{"formula": "Ca4Sb2Te", "sg": "I-42d", "xc": "HSE06 + SOC", "equilibrium electron-hole pair density of the undoped crystal at 900 K [cm^-3]": 5.7e+15}